DFT results

Calculations on Y6MgZn (No. 139) with r²SCAN yield a formation energy of -0.08 eV/atom.

With r²SCAN+rVV10, we obtain for CsRbAu2Se2 (No. 38) a formation energy of -0.83 eV/atom.

With r²SCAN, we obtain for Na5Np3O12 (No. 189) a formation energy of -2.62 eV/atom.

Calculations on RbPu2F7 (No. 65) with r²SCAN+U yield a formation energy of -3.90 eV/atom.

With r²SCAN, we obtain for Mg3Rh4Sn (No. 166) a formation energy of -0.62 eV/atom.

Calculations on YFe8Al4 (No. 139) with r²SCAN yield a formation energy of -0.18 eV/atom.

Calculations on ReO2F3 (No. 14) with r²SCAN+rVV10 yield a formation energy of -2.16 eV/atom.

With r²SCAN, we obtain for Pd4CuSn (No. 12) a formation energy of -0.33 eV/atom.

Calculations on RbGa(HPO3)2 (No. 186) with r²SCAN yield a formation energy of -1.94 eV/atom.

With r²SCAN, we obtain for Ag3Zn (No. 59) a formation energy of -0.01 eV/atom.

With r²SCAN, we obtain for La2Zn2O5 (No. 62) a formation energy of -2.72 eV/atom.

With r²SCAN, we obtain for Ba8SrMg2 (No. 12) a formation energy of 0.01 eV/atom.

With r²SCAN, we obtain for Ca3AuAl3Sn2 (No. 189) a formation energy of -0.62 eV/atom.

Calculations on Y3RhZn2 (No. 65) with r²SCAN yield a formation energy of -0.56 eV/atom.

With r²SCAN, we obtain for LiHgNpO5 (No. 15) a formation energy of -2.03 eV/atom.

With r²SCAN, we obtain for NiPt12Cu3 (P4/mmm) a formation energy of -0.13 eV/atom.